1. Ta substituting for Co at the coincidence interface of Si-terminated CoSi2(111) with Ta-terminated WC-type TaN(0001), one solute atom per 0.86 nm², matched at 7:12 surface cells, rotated by 10.9°, TaN strained by -2.2% and -2.2%: r2SCAN (remark: not checked against measurements; an idealized interface, with no sites tried inside the TaN) segregation energy from its most stable form, off the lattice sites beside an empty Co site, in bulk CoSi2 (negative if bound) (most stable site) -1.54 eV